Simulation summary

| Compound | Symmetry | System | Method | Remark | Result |
|---|---|---|---|---|---|
| (001)-oriented orthorhombic MnAlF5 surface | Cmcm, orthorhombic | top layer half a plane of AlF, then 2 F | r2SCAN+U | - | filled surface states above valence top 0.11 eV; tensile surface stress averaged over directions 1.0 N/m |
| (010)-oriented orthorhombic Y2(CO3)2(C2O4)·2H2O surface | Cmcm, orthorhombic | top layer half a plane of O, then C | r2SCAN+rVV10 | - | filled surface states above valence top 0.48 eV; tensile surface stress averaged over directions 0.3 N/m |
| (021)-oriented orthorhombic BaFe2(P2O7)F2 surface | Pmmn, orthorhombic | top layer O (out of OF), then 2 O, F (out of OF) and P | r2SCAN+U | - | filled surface states above valence top 0.19 eV; empty surface states below conduction bottom 0.48 eV; tensile surface stress averaged over directions 1.0 N/m |
| (100)-oriented monoclinic YP5 surface | P21/m, monoclinic | top layer half a plane of Y, then 3 P | r2SCAN | - | filled surface states above valence top 0.13 eV; tensile surface stress averaged over directions -1.8 N/m |
| (001)-oriented monoclinic Rb2ZnBr4 surface | P21/c, monoclinic | top layer Br, then Rb | r2SCAN+rVV10 | - | filled surface states above valence top 0.15 eV; tensile surface stress averaged over directions 0.0 N/m |
| LiMo3O4(PO4)3 | P-1 | (001) surface, ending in O over O | r2SCAN+U | - | filled surface states above valence top 0.14 eV; tensile surface stress averaged over directions 0.4 N/m |
| Sr3MoO6 | R-3 | (21-34) surface, ending in Sr over SrO6, Sr and 2 Mo | r2SCAN | - | filled surface states above valence top 0.94 eV; tensile surface stress averaged over directions 0.0 N/m |
| (14-50)-oriented rhombohedral Bi3ScS6 surface | R-3, rhombohedral | top layer 3 S, then Bi2S | r2SCAN+rVV10 | - | filled surface states above valence top 0.21 eV; tensile surface stress averaged over directions -0.2 N/m |
| (100)-oriented monoclinic Sr2Ni(PO4)2 surface | P21/c, monoclinic | top layer half a plane of Sr2O2, then PO | r2SCAN+U | - | filled surface states above valence top 0.16 eV; empty surface states below conduction bottom 0.19 eV; tensile surface stress averaged over directions 0.6 N/m |
| (010)-oriented monoclinic NaLa2OsO6 surface | P21/c, monoclinic | top layer O, then O | r2SCAN | - | filled surface states above valence top 0.38 eV; tensile surface stress averaged over directions -0.2 N/m |
| (001)-oriented high-temperature BaSiO3 surface | - | top layer O, then Ba | r2SCAN | - | filled surface states above valence top 0.35 eV; tensile surface stress averaged over directions 0.9 N/m |
| (10-1)-oriented monoclinic BiAl(BO3)2 surface | C2, monoclinic | top layer O, then O and O | r2SCAN | - | filled surface states above valence top 0.69 eV; tensile surface stress averaged over directions -0.5 N/m |
| (110)-oriented double perovskite Ba2InNbO6 surface | - | top layer 2 O, then Ba2InNbO2 | r2SCAN | - | filled surface states above valence top 0.44 eV; empty surface states below conduction bottom 1.53 eV; tensile surface stress averaged over directions -0.1 N/m |
| (111)-oriented monoclinic Ca2GaNbO6 surface | C2/m, monoclinic | top layer half a plane of O, then half a plane of O and O | r2SCAN | - | filled surface states above valence top 0.39 eV; tensile surface stress averaged over directions 0.4 N/m |
| (20-1)-oriented monoclinic NiMn4O8 surface | C2/m, monoclinic | top layer half a plane of Ni, then 2 O | r2SCAN+U | - | filled surface states above valence top 0.18 eV; empty surface states below conduction bottom 0.22 eV; tensile surface stress averaged over directions -0.2 N/m |
| (011)-oriented orthorhombic ZnScRhO4 surface | Imma, orthorhombic | top layer half a plane of Sc, then Zn | r2SCAN | - | filled surface states above valence top 0.24 eV; tensile surface stress averaged over directions -1.4 N/m |
| (001)-oriented monoclinic V4O3F9 surface | C2, monoclinic | top layer half a plane of O, then F | r2SCAN+U | - | filled surface states above valence top 0.18 eV; tensile surface stress averaged over directions -0.7 N/m |
| (01-11)-oriented trigonal Ho2O2S surface | P-3m1, trigonal | top layer O, then Ho | r2SCAN | 4f levels left out | filled surface states above valence top 0.24 eV; tensile surface stress averaged over directions 1.9 N/m |
| (111)-oriented spinel Y2CdS4 surface | Fd-3m, cubic | top layer half a plane of Y, then Cd | r2SCAN+rVV10 | - | filled surface states above valence top 0.19 eV; tensile surface stress averaged over directions -0.3 N/m |
| (110)-oriented monoclinic Sm2(CN2)3 surface | C2/m, monoclinic | top layer CN2, then Sm | r2SCAN | 4f levels left out | filled surface states above valence top 0.13 eV; tensile surface stress averaged over directions -0.1 N/m |
| (001)-oriented monoclinic SrP2O6 surface | P21/c, monoclinic | top layer Sr, then O | r2SCAN | - | filled surface states above valence top 1.01 eV; empty surface states below conduction bottom 1.73 eV; tensile surface stress averaged over directions -0.6 N/m |
| (110)-oriented double perovskite Ba2MnWO6 surface | - | top layer 2 O, then Ba2MnWO2 | r2SCAN+U | - | filled surface states above valence top 0.44 eV; tensile surface stress averaged over directions 0.9 N/m |
| CoF2 | P42/mnm | (110) surface, ending in F over Co2F2 | r2SCAN+U | - | filled surface states above valence top 0.56 eV; empty surface states below conduction bottom 0.48 eV; tensile surface stress averaged over directions 0.8 N/m |
| (010)-oriented orthorhombic BaZn(CN2)2 surface | Pbca, orthorhombic | top layer ZnN2, then C | r2SCAN | - | filled surface states above valence top 0.20 eV; empty surface states below conduction bottom 0.21 eV; tensile surface stress averaged over directions 0.0 N/m |